Calculated properties

## tetragonal In₂Ga₅N₇ (#119), +1.6% (001) biaxial strain, out-of-plane dimension fixed
SevenNet-0+D3(BJ) (machine-learned potential) results
strain energy per atom: 6.839 meV atom⁻¹
mean in-plane stress (negative in compression): 5.248 GPa

## triclinic Li₄GeO₄ (#2), -2% equibiaxial strain in (001)
PET-OMat-S (machine-learned potential) results
strain energy per atom: 3.795 meV atom⁻¹
mean in-plane stress (negative in compression): -3.087 GPa

## tetragonal MoB, +3% axial strain along [100] at fixed cross-section
PET-MAD-S 1.6 (machine-learned potential) results
strain energy per atom: 12.52 meV atom⁻¹
uniaxial stress σ (positive in tension): 12.68 GPa

## tetragonal LaBiAl₂O₆ (#121), +2.4% equibiaxial strain in (001)
PBE results
strain energy per atom: 10.64 meV atom⁻¹
mean in-plane stress (negative in compression): 6.294 GPa

## rhombohedral YSc₂In₂N₅ (#166), -0.5% equibiaxial strain in (11-20)
MACE-MPA-0 (machine-learned potential) results
strain energy per atom: 0.627 meV atom⁻¹
mean in-plane stress (negative in compression): -1.603 GPa

## orthorhombic CdHg₂Te₃ (#44), -2% equibiaxial strain in (010)
PET-OMat-S (machine-learned potential) results
strain energy per atom: 5.376 meV atom⁻¹
mean in-plane stress (negative in compression): -1.195 GPa

## monoclinic Cd₄SSeTe₂ (#6), -1.5% equibiaxial strain in (001)
Stillinger-Weber (force field) results
strain energy per atom: 3.854 meV atom⁻¹
mean in-plane stress (negative in compression): -1.397 GPa

## tetragonal Co₂ZrSi₂ (#139), +3% axial strain along [001] at fixed cross-section
PET-OMAD-S (machine-learned potential) results
strain energy per atom: 11.03 meV atom⁻¹
uniaxial stress σ (positive in tension): 8.577 GPa

## α-LiAlO2 (R-3m), +2% biaxial strain in the (0001) plane
PBE+D3(BJ) results
strain energy per atom: 9.453 meV atom⁻¹
mean in-plane stress (negative in compression): 9.162 GPa

## monoclinic SiWO₅ (#6), +1% equibiaxial strain in (001)
rev-vdW-DF2 results
strain energy per atom: 0.843 meV atom⁻¹
mean in-plane stress (negative in compression): 1.098 GPa

## chalcopyrite CuInS2 (I-42d), +1.5% uniaxial strain along [110], other dimensions held
PBEsol results
strain energy per atom: 1.358 meV atom⁻¹
uniaxial stress σ (positive in tension): 1.710 GPa

## rhombohedral TlBiS₂ (#166), +1.5% equibiaxial strain in (0001)
r2SCAN results
strain energy per atom: 2.695 meV atom⁻¹
mean in-plane stress (negative in compression): 1.122 GPa